Simulation summary

Calculations on an O atom (bonded to 2 Ga and 1 Zn; 2.91 Å from the defect) (the higher in coupling of 2 such) at an O vacancy holding one H (charge -1; as H on metal; the missing O was bonded to 1 Ga and 2 Zn; nearest metals Ga at 1.6 Å, Zn at 2.4 Å, Zn at 2.8 Å, Zn at 3.3 Å and Ga at 3.3 Å) in low-density a-InGaZnO4 (ρ = 5.53 g/cm³) with r²SCAN (remark: such values missed their lab check; a learned potential made the glass; metals trap two of the electrons, and in HSE06 such forms are almost never as stable as charge +1) yield a C_Q (e²qQ/h) of ¹⁷O of 5.26 MHz and a ηQ of 0.69.